{"formula": "Ni(CH₂CHCH₂)₂/NiSi(111) adsorption system (Ni/Si-terminated, 1.7 CH₂CHCH₂/nm² preadsorbed)", "case": "slab area 1.16 × 10⁻¹⁴ cm² per cell", "xc": "rev-vdW-DF2", "remark": "the layer rearranges into a higher form than its reference, and a lower one may exist", "q_Bader(ads) [e]": -2.10, "adsorption-induced work function change [eV]": -0.20, "largest harmonic frequency of the adsorbed species [cm-1]": 3102}
{"formula": "TaCl5 adsorbed on hydroxylated wurtzite ZnO(10-10), with 3.0 terminal OH, 3.0 bridging OH and 3.0 H2O per nm²", "case": "coverage 0.75 per nm², intact", "xc": "r2SCAN+rVV10", "remark": "a bond of the surface opens", "total Bader charge summed over the adsorbate atoms, net of nuclear charge [e]": -0.43, "vacuum level shift ΔE_vac due to adsorption [eV]": 1.44}